Crystal; Case; Theory; Remark; Result
amorphous mixed oxide of indium, gallium and zinc in the atomic proportions 5:1:6; "Zn atom (bonded to 4 O; 3.49 Å from the defect) at an O vacancy holding one H (charge +1; as H on metal; the missing O was bonded to 3 In; nearest metals In at 2.1 Å, In at 2.3 Å, In at 2.6 Å, In at 2.9 Å and In at 3.3 Å)"; r2SCAN; "such values missed their lab check; a learned potential made the glass"; "quadrupole coupling C_Q of ⁶⁷Zn -12.4 MHz; field-gradient asymmetry η 0.37"
isolated slab with 8 metal-atom layers built from bulk ferroelectric Pca21 HfO2 in the (011) orientation; polar axis ∥ c, 1×2 cell (74 Å²), OH⁻ adsorption on the (+) face and H⁺ adsorption on the (−) face, 3 each per cell; r2SCAN on r2SCAN+rVV10 geometries; not checked against measurements; energy of the crystal that it was cut from relative to the bulk monoclinic (P21/c) phase 61.7 meV per cation